Within r2SCAN+rVV10, Suzuki-type Na6MgBr8 is found to have a distance to the next valence band of 0.00 eV.